Calculated properties

At the HSE12s level, a (100)-cut slab of Co$_{3}$Si (≈8 Å thick, Co → Fe substitution at the outermost Co sites) shows a density of states within about 0.2 eV of the Fermi level of 0.189 states/eV per atom and a spin polarisation near the Fermi level of 6.15 %.